Simulation summary

MoRu3 (P-6m2, hexagonal) was studied in r2SCAN meta-GGA, where its DOS within ~0.2 eV of EF equals 0.935 states/eV per atom and its mean Fermi speed equals 4.849 10⁵ m/s.
Within DFT (PBE), rutile SnO2 (remark: without LO-TO splitting) is found to have a top zone-centre optical mode of 706 cm-1. When it is measured, the highest zone-centre phonon is 782 cm⁻¹ (rutile, single crystal, B2g, Raman active).
HfTiZr2O8 (P-42m, tetragonal) (ε = -3% along [001], all other strain components zero) was studied in optB88-vdW, where its E(ε) − E(0) equals 13.58 meV/atom and its longitudinal stress in uniaxial tension (+) or compression (−) equals -13.25 GPa.
Within DFT (PBEsol), Au2Ag3Zn3 (P4mm, tetragonal) (in the unit cell of Au2Ag3Cu3) is found to have an average nearest-neighbour interatomic distance of 2.672 Å and an average distance from the Zn site to its 12 nearest neighbors of 2.722 Å.